Computed values

reaction Rh(CH2CHCHCH2)(Cp)* → Rh(cyclo[CCHCHCHCH])(CH2CHCHCH2)* + H* on Rh(211) precovered with 7.9 NH per nm², 1.78 nm² cell; harmonic transition-state theory on RPBE//rev-vdW-DF2 (remark: may be too fast, as any rise to the separated fragments isn't counted); log10 of the reaction probability per collision from the gas (300 °C, if the layer doesn't block it) -29.8